compound & space group & case & method & average DOS within approximately ±0.4 eV of the Fermi level [states/eV per atom] & spin polarisation in the vicinity of the Fermi level [%] & highest spin moment of any atom [Bohr magnetons] \\
\hline
MoNbV$_{2}$Te$_{8}$ & Pmm2 & Sn substitutional on vanadium (site 1 of 2), 1 in 4 & rVV10 & 0.666 & 10.53 & 1.350 \\